Calculated properties

- the reaction Al(C2H5)(acac)* → Al(C2H5)* + acac* on Al/Ni-terminated NiAl(110), acac: acetylacetonate: harmonic transition-state theory on rev-vdW-DF2 (remark: this method missed its lab check on barriers) log10(k<sub>f</sub>/s⁻¹) at 200 °C 1.4, log10(k<sub>f</sub>/s⁻¹) at 300 °C 3.5, log10(k<sub>f</sub>/s⁻¹) at 400 °C 4.9, log10 of the reverse rate constant in s⁻¹ at 300 °C, per site at unit coverages 10.3
- gas-phase dissociative ionization e⁻ + InBr3(thf) → InBr2(thf) + Br⁺ + 2 e⁻, thf: tetrahydrofuran: B2GP-PLYP-D3(BJ)//ωB97X-D3(BJ) (remark: not checked against measurements) thermodynamic energy threshold E<sub>thr</sub> at 0 K 15.12 eV
- polar orthorhombic (Pca21) ZrO2 with Sr on 9.38% of the cation sites and compensating vacancies on 4.69% of the O sites, stress-free, one quasi-random Zr29Sr3O61 cell: HSE06 (remark: not checked against measurements; the polar phase is strongly distorted) mean electronic dielectric constant 4.47
- aqueous conversion of [Cu(C2O4)(H2O)4] (octahedral, doublet, ligand bound by 2 carboxyl O) to [Cu(C2O4)(H2O)2] (square planar, doublet, ligand bound by 2 carboxyl O), balanced by liquid water; ligand, in any protonation state: oxalate: PBE0-D3(BJ)/SMD//B3LYP-D4 with no outer waters (remark: not checked against measurements) ΔG⦵ at 25 °C -1.2 kJ/mol
- non-crystalline Ta<sub>2</sub>O<sub>5</sub> with 4.7 surface OH groups per square nanometer, reaction O-H* + Mo(NtBu)2(NMe2)2 → O-Mo(NtBu)(NHtBu)(NMe2)2* (Mo(NtBu)2(NMe2)2 = bis(tert-butylimido)bis(dimethylamido)molybdenum), in-plane cell area 1.27 nm²: rev-vdW-DF2//r2SCAN+rVV10 (remark: r2SCAN+rVV10 missed its lab check on barriers; a lower, reacted state exists; crowded by its periodic images; one patch of a glass that a learned potential made; the slab has a lower form) energy barrier with respect to the adsorbed state 0.54 eV
- α-cristobalite SiO<sub>2</sub>(101) surface with a single-silanol density of 4.9 nm⁻², reaction O-[C3H9Si]* + MoO2Cl2 → O-MoOCl2(O[C3H9Si])* at a full inhibitor layer of (dimethylamino)trimethylsilane (bound by SiMe3(NMe2) + H* → SiC3H9* + C2H7N; 2.5 per nm²), 1.63 nm² periodic slab, gas held at 10 Pa: transition-state theory on HSE06-D3(BJ)//r2SCAN+rVV10 (remark: not checked against measurements; the product can fall back, so it assumes a further step that takes 1 s; with estimated vibrations) lg(r<sub>net</sub> / s⁻¹) per site, competing pathways excluded, T = 250 °C -16.2, lg(r<sub>net</sub> / s⁻¹) per site, competing pathways excluded, T = 400 °C -13.0, lg(r<sub>net</sub> / s⁻¹) per site, competing pathways excluded, T = 550 °C -11.7
- elementary step *Al(CH<sub>3</sub>)<sub>3</sub>F + *MoO<sub>2</sub>F → *Al(CH<sub>3</sub>)<sub>2</sub>F + *MoO<sub>2</sub>(CH<sub>3</sub>)F on the Mo(110) surface: harmonic transition-state theory on rev-vdW-DF2 (remark: this method missed its lab check on barriers; a pose with a barely broken bond is lower; close to its periodic image, so may depend on the cell's size; only an estimate, as no saddle converged) log10 of the reverse rate constant in s⁻¹ at 300 °C, per site at unit coverages 6.4
- Ba-substituted perovskite SrTiO<sub>3</sub> (3 Ba on Sr sites per 4 formula units), lowest arrangement found, (110) film at 0% biaxial strain, space group Pm, pseudocubic axes a ≤ b, single domain at 0 K and fixed strain: LDA (remark: the same calculation in r2SCAN+rVV10 missed its lab check; for one orientation of the dopants; seems to include a switch that may be irreversible; the cell is polar, so this may be a frozen ferroelectric's response; omits the quantum motion that keeps real SrTiO3 non-polar) ΔD/(ε<sub>0</sub> ΔE) normal to the film between E = ±1 MV/cm 314, out-of-plane polarization change ΔP<sub>⊥</sub> under a field of 1 MV/cm applied in the stiffer sense 6.64 μC cm⁻², ESD (1 MV/cm, field normal to film, stiffer sense) 3.01 J/cm³
- amorphous multicomponent oxide with In, Ga and Zn cations in a mole ratio of 10:1:1, O atom (bonded to 4 In; 3.75 Å from the defect) at interstitial H (charge -1; as a hydroxyl; nearest metals In at 2.6 Å, In at 2.7 Å, In at 2.7 Å, In at 2.8 Å and In at 2.9 Å): HSE06 on r2SCAN geometries (remark: such values missed their lab check; a learned potential made the glass; it may ionize in a larger cell; metals trap two of the electrons, and in HSE06 such forms are almost never as stable as charge +1; the sign means little, as η is near 1) ¹⁷O quadrupolar coupling constant C_Q 2.02 MHz
- single gas-phase pair of neutral Sc and I atoms, collision: head-on, energy: CM frame, electronic state: lowest found: scalar-relativistic CCSD(T) (remark: not checked against measurements; less sure, as one determinant describes the pair poorly) minimum internuclear distance at a collision energy of 3000 eV 0.4227 Å
- a-HfO<sub>2</sub>/a-In<sub>3</sub>GaZn<sub>2</sub>O<sub>8</sub> stack, Hf atom (bonded to 6 O at 1.98 to 2.51 Å; 2.5 Å from the defect's centre; 2.5 Å into the amorphous HfO2 from the interface) at interstitial H (charge +1; 0.2 Å into the amorphous HfO2 from the interface) in a stack: PBEsol ΔSCF on HSE06 geometries (remark: atoms' shifts narrowly missed their lab check; one small model of the interface; the frozen core made Hf's shifts 21% too large in test molecules) Hf 4f binding energy shift relative to the average inside the defect-free amorphous HfO<sub>2</sub> 0.56 eV, initial-state contribution to the Hf 4f core-level shift relative to the mean line position inside defect-free amorphous HfO<sub>2</sub> 0.57 eV, final-state contribution to the Hf 4f core-level shift relative to the mean line inside defect-free amorphous HfO<sub>2</sub> -0.01 eV
- diamond-cubic Ge, Ta at a substitutional site, charge-state-specific ground-state geometry: HSE06 (0/-1) charge transition level above the VBM at -1.5% hydrostatic volume change 0.329 eV, (0/-1) charge transition level above the VBM at +1.5% hydrostatic volume change 0.318 eV, (0/-1) transition level above the valence band maximum under -2% biaxial (001) in-plane strain, for the lowest-energy orientation 0.293 eV, (0/-1) transition level above the valence band maximum under +2% biaxial (001) in-plane strain, for the lowest-energy orientation 0.180 eV, CTL (0/-1) from the valence band edge at -1% strain, [110] uniaxial loading, most favourable orientation 0.274 eV, CTL (0/-1) from the valence band edge at +1% strain, [110] uniaxial loading, most favourable orientation 0.287 eV
- the reactant complex of the gas-phase ligand exchange Rh(C2H4)2(acac) + BH3 → RhH(C2H4)2 + BH2OC(CH3)(CHC(CH3)(O)), singlet; acac: acetylacetonate: ωB97X-D3(BJ) entropy change from the isolated reactants at 298 K and 1 bar -148.7 J/(mol K), C–B bond length (additional bond between the reactants) 1.74 Å, Mayer bond index of the additional C–B bond joining the two reactants 0.66, Hirshfeld fragment charge (first reactant) 0.39 e
- interstitial S atom located within the sheet of suspended single-layer Janus 2H-MoSSe: HSE06 (remark: the same atoms are lower as another defect; such values missed their lab check) trap level E<sub>t</sub> − E<sub>v</sub> (2+/+) -0.11 eV, trap depth E<sub>c</sub> − E<sub>t</sub> (2+/+) 2.21 eV, (+2/+1) transition level referenced to vacuum -6.17 eV, trap level E<sub>t</sub> − E<sub>v</sub> (+/0) 0.57 eV, donor ionization energy (+/0) 1.54 eV, (+1/0) transition level referenced to vacuum -5.50 eV
- amorphous InGaZnO4 (cooled at 270 K/ps), Ga atom (neighbours O at 1.84, 1.85 and 1.87 Å; H at 1.65 Å; nearest metal Zn at 3.17 Å; 1.65 Å from the defect) at an O vacancy holding two H (charge +2; as one H on metal and a hydroxyl; the missing O was bonded to 1 In, 1 Ga and 2 Zn; nearest metals Ga at 1.8 Å, In at 2.1 Å, Zn at 2.4 Å, Zn at 2.5 Å and In at 3.5 Å): r²SCAN (remark: not checked against measurements; a learned potential made the glass; without the cell's charged background, about 0.2 eV higher per unit of positive charge; with the core hole its sign may differ) initial-state gallium 1s core-electron binding energy minus its mean value in the film without defects 0.77 eV, Ga 1s BE shift (initial state only, same atom, defective minus pristine) 0.60 eV
- amorphous multicomponent oxide with In, Ga and Zn cations in a mole ratio of 4:1:1, In atom (bonded to 5 O; 3.91 Å from the defect) at an O vacancy holding one H (charge +1; as H on metal; the missing O was bonded to 3 In and 1 Ga; nearest metals In at 2.2 Å, In at 2.2 Å, In at 2.3 Å, Ga at 2.4 Å and In at 3.1 Å): LAK on r2SCAN geometries (remark: such values missed their lab check, which had only other elements; a learned potential made the glass) ¹¹⁵In quadrupole coupling C_Q (eQV_zz/h) -81 MHz
- gaseous AlMe3(py), name: trimethyl(pyridine)aluminium: ωB97M-V//ωB97X-D3(BJ) cation relaxation energy (E<sub>relaxed</sub> − E<sub>neutral</sub> geometry) -1.00 eV, energy of the relaxed anion relative to the anion at the neutral geometry -0.32 eV
- isolated molybdenum adatom on the (111) surface of rhodium subjected to 1.5% tensile biaxial strain: r2SCAN+rVV10 (remark: this method missed its lab check on metal adatoms; the slab's magnetism may be an artefact) adatom adsorption energy E<sub>ads</sub> (gas-phase atom as zero, negative if bound) -4.681 eV
- antipolar orthorhombic Pbca HfO<sub>2</sub> with an uncompensated oxygen-vacancy concentration of 1.56% of O sites, Hf<sub>32</sub>O<sub>63</sub> supercell, cell shape and volume relaxed to zero stress: HSE06 on r2SCAN+rVV10 geometries (remark: not checked against measurements) relative energy (polar Pca2_1 phase = 0) -13.9 meV per formula unit
- amorphous In-Ga oxide (In:Ga = 1:2), Ga atom (bonded to 4 O; 3.08 Å from the defect) at interstitial H (charge -1; as H on metal; nearest metals Ga at 1.5 Å, Ga at 2.2 Å, Ga at 2.8 Å, Ga at 3.1 Å and Ga at 3.7 Å): r²SCAN (remark: such values missed their lab check; a learned potential made the glass; usually not the lowest form at this charge; includes a lasting rearrangement of the glass) ⁷¹Ga quadrupole coupling constant (C_Q) -19.6 MHz, quadrupole asymmetry parameter η 0.68
- Ir(111), with a quarter layer of O in fcc hollows (2×2), O atom (bonded to 2 H, and to Ir of the surface) of intact adsorbed H2O, coverage 0.98 per nm²: r2SCAN on r2SCAN+rVV10 geometries O Bader charge (ground state) -1.23 e, Bader atomic charge q(O) in the core-hole final state, hole charge counted -0.91 e, adsorbate Bader electron gain in the core-hole state (overstates charge transfer) 0.35
- the third transition state in the aqueous cleavage of the Ga-As bond of Ga(OH)2(H2O)-AsH2 (a cluster model of GaAs) by HBr, 3 further explicit waters, etchant at 1 mol/L, its parts already together, a path on which the metal first binds the new group; at this point: Ga-As breaks: B3LYP-D4/C-PCM r(Ga–As_leaving) 3.002 Å, abs(ν<sub>imag</sub>) 44 cm⁻¹
- hydroxylated m-HfO<sub>2</sub>(-111) with 2.3 terminal and 2.3 bridging OH groups per nm², gain peak (mostly the antisymmetric C-F stretch of CF bonded to C and two F; the lower in wavenumber of 2 such) in the infrared difference spectrum (after less before, reacting groups only, field normal to the surface, 20 cm-1 line width) of the step OH* + CF3COOH → O2CCF3* + H2O, 1.3 nm² per periodic cell: r2SCAN+rVV10 (remark: not checked against measurements; the product may have lower forms) infrared intensity per cell of a single line as high as the gain peak 6.3 km/mol
- Hf_Mo in free-standing monolayer 2H-MoSe<sub>2</sub>: rev-vdW-DF2 (remark: such values missed their lab check) trap level E<sub>t</sub> − E<sub>v</sub> (+/0) -0.19 eV, donor ionization energy (+/0) 1.68 eV, (+1/0) transition level referenced to vacuum -5.72 eV, acceptor ionization energy (0/-) 0.53 eV, trap depth E<sub>c</sub> − E<sub>t</sub> (0/-) 0.96 eV, (0/-1) transition level referenced to vacuum -5.00 eV
- zincblende GaAs (#216), Pd atom occupying a Ga lattice site, atoms exchanged with reservoirs of the pure elements: HSE06 (remark: a lower state may be missing; a hybrid suits this metal reservoir poorly; not checked against measurements) midgap formation energy 1.69 eV, favored charge state for the Fermi level at the gap center -1 e, defect formation energy at the valence band maximum (q = 0) 1.77 eV, defect formation energy at the valence band maximum (q = -1) 2.37 eV
- amorphous multicomponent oxide with In, Ga and Zn cations in a mole ratio of 2:1:2, In atom (bonded to 5 O; to 6 O without the defect; 3.75 Å from the defect) at an O vacancy holding two H (charge 0; as two H on metals; the missing O was bonded to 2 In, 1 Ga and 1 Zn; nearest metals Zn at 1.9 Å, In at 2.2 Å, Ga at 2.3 Å, In at 2.6 Å and Zn at 3.1 Å): HSE06 on r2SCAN geometries (remark: such values missed their lab check, which had only other elements; a learned potential made the glass; includes a lasting rearrangement of the glass) ¹¹⁵In quadrupole coupling C_Q (eQV_zz/h) -356 MHz
- gas-phase ion-pair formation e⁻ + SnMe3F → SnMe2F⁺ + CH3⁻ + e⁻: r2SCAN-D4//ωB97X-D3(BJ) (remark: not checked against measurements) thermodynamic energy threshold E<sub>thr</sub> at 0 K 9.94 eV
- Si–N bond cleavage by HF together with H<sub>3</sub>O⁺ in the silicon nitride cluster model Si(NH<sub>2</sub>)<sub>3</sub>-NHSi(NH<sub>2</sub>)<sub>3</sub> in aqueous solution, explicit solvation by 3 extra waters, 1 molar etchant in preassociated form, associative channel: ωB97M-V/SMD//B3LYP-D4 (remark: this method missed its lab check; probably overstates the barrier, as another protonated group would leave first; ωB97M-V's Si-N barriers are far below those from measured etch rates) gas-phase electronic contribution to the activation free energy at 25 °C 48.6 kJ/mol, implicit solvation contribution to the free energy barrier at 25 °C 10.4 kJ/mol, ΔZPVE term in ΔG‡ (25 °C) -6.3 kJ/mol, thermal correction to ΔH‡ at 25 °C (ZPE not included) 1.1 kJ/mol, entropic contribution (−TΔS‡) to the Gibbs free energy of activation at 25 °C -2.6 kJ/mol
- surface reaction Al(CH<sub>3</sub>)Cl_ads → AlCl_ads + CH<sub>3</sub>_ads over Ru(0001): r2SCAN+rVV10//rev-vdW-DF2 (remark: this method puts whole depositions too far uphill) ΔE<sub>rxn</sub> (species adsorbed separately) -0.38 eV
- elementary step cyclo[CH<sub>2</sub>CH<sub>2</sub>CHCHCH]* → c-C5H6* + H* on NiSi(111) (Ni/Si termination): RPBE//rev-vdW-DF2 (remark: not checked against measurements) ΔE<sub>rxn</sub> (species adsorbed separately) 0.45 eV
- single gas-phase pair of neutral Ti and Os atoms, lowest electronic state found, relative to the separated-atom limit: scalar-relativistic PBE0 (remark: not checked against measurements) interaction potential at an internuclear distance of 0.3 Å 9364.0 eV, interaction potential at an internuclear distance of 0.35 Å 6257.2 eV, interaction potential at an internuclear distance of 0.4 Å 4276.6 eV, interaction potential at an internuclear distance of 0.45 Å 2992.0 eV, interaction potential at an internuclear distance of 0.5 Å 2148.6 eV, interaction potential at an internuclear distance of 0.6 Å 1176.9 eV
- PtAl (P213), free-standing 0.61 nm diameter [110] nanowire, 14 atoms per repeat, as Al7Pt7, 300 K, current along the wire: PBEsol + non-self-consistent spin-orbit coupling on rescaled r2SCAN geometries (remark: not checked against measurements; partly reconstructed from the ideal cut) ballistic conductance G<sub>b</sub> 2.04 G₀, G<sub>ballistic</sub>/A 0.540 ×10¹⁵ S/m², ratio of ballistic conductance per cross-sectional area to that of the bulk 2.71, bulk-normalized conductivity (CRTA, same τ as bulk) 2.69